MgZn₃Hg₂Te₆ in C2 (+1.6% biaxial strain in the (001) plane) was studied in PBEsol, where its mh* (harmonic average over directions) equals 0.126 m0, its strain energy per atom equals 2.338 meV atom⁻¹ and its average in-plane stress (σxx + σyy)/2 (tensile > 0) equals 0.757 GPa. Within HSE06, Pb₄Sn₂SeTe₅ in P3m1 (remark: doubtful) is found to have a mh* (harmonic average over directions) of 0.094 m0. C₁₀H₄Br₄N₂ in Cc (at 6 GPa) was studied in r²SCAN-L (remark: doubtful), where its mh* (harmonic average over directions) equals 2.260 m0. Within r2SCAN, Be₂C₃ in Pnnm is found to have a mh* (harmonic average over directions) of 0.891 m0. C₁₂H₄I₄Te₂S₄ in P1̄ was studied in r²SCAN+D3(BJ)-ATM (remark: doubtful), where its mh* (harmonic average over directions) equals 0.744 m0. Within LDA, Rb2AuCuSe2 in C2/m is found to have a mh* (harmonic average over directions) of 0.375 m0. TlPbI₂Br in Pmmm (at 0.5 GPa) was studied in r2SCAN, where its mh* (harmonic average over directions) equals 0.354 m0. C₂H₁₂Ga₂N₂ in P2₁/c (+1.5% shear strain between [001] and [010]) was studied in rMS-RPBEl (remark: doubtful), where its mh* (harmonic average over directions) equals 4.331 m0. Within r2SCAN, Li2Ba2SbBi in P-6m2 (+4.5% shear strain between [0001] and [11-20]) is found to have a mh* (harmonic average over directions) of 0.239 m0, a strain energy per atom of 5.455 meV atom⁻¹ and a shear component of the stress tensor of 1.162 GPa. Within LDA, Pb4H6Cl10Si4 in P-1 (remark: doubtful) is found to have a mh* (harmonic average over directions) of 6.023 m0. Within GAM, CaTaNO₂ in I4/mcm is found to have a mh* (harmonic average over directions) of 0.400 m0. Within PBEsol, RbKCu₄Cl₄I₂ in Pm (+1.5% biaxial strain in the (100) plane) (remark: doubtful) is found to have a mh* (harmonic average over directions) of 5.890 m0. CsMg₃ZnPAs₂ in Pmm2 was studied in vdW-DF3-opt2, where its mh* (harmonic average over directions) equals 0.390 m0. Sn2ZrSSe5 in P3m1 was studied in optB86b-vdW (remark: doubtful), where its mh* (harmonic average over directions) equals 0.674 m0. Within WC, NaScTi₂O₆ in R3 (on the lattice of NaScPb2O6) (remark: doubtful) is found to have a mh* (harmonic average over directions) of 7.702 m0. Ga3Al2P4Sb in R3m was studied in r2SCAN, where its mh* (harmonic average over directions) equals 0.221 m0 and its median ħω of optical transitions equals 4.673 eV. carbon diselenide in P4₂/mnm was studied in LDA (remark: doubtful), where its mh* (harmonic average over directions) equals 1.058 m0. Within PBEsol, chromium(II) oxide in P4₂/mmc (-2.4% biaxial strain in the (001) plane) (remark: doubtful) is found to have a mh* (harmonic average over directions) of 3.702 m0. Within MS1, ullmannite-type IrBiSe (+1.6% uniaxial strain along [111], other dimensions held) is found to have a mh* (harmonic average over directions) of 0.343 m0. Within r2SCAN, YSc2In3N6 in Cm (remark: doubtful) is found to have a mh* (harmonic average over directions) of 0.701 m0. Within LDA, C₃H₁₀Cl₂N₂O₄ in P1̄ is found to have a mh* (harmonic average over directions) of 3.594 m0. Within AM05, orthorhombic potassium niobate (at 10 GPa) (remark: doubtful) is found to have a mh* (harmonic average over directions) of 1.415 m0. InAl₃S₄ in P6₃mc was studied in r²SCAN+D3(BJ), where its mh* (harmonic average over directions) equals 0.700 m0 and its median ħω of optical transitions equals 6.087 eV. HfGeO4 in Pc was studied in PBEsol (remark: doubtful), where its mh* (harmonic average over directions) equals 3.175 m0.